Simulation summary

According to LDA, PbTe in P6₃/mmc ([112̄0] axis strained uniaxially by +1.6%) (remark: doubtful: the smearing may have much effect on the result) has a lowest zone-center optical phonon frequency (negative if imaginary) of 44.81 cm⁻¹.
According to LDA, ordered In₀.₂₅Al₀.₇₅As in Pmm2 has a computed energy gap of 1.2 eV.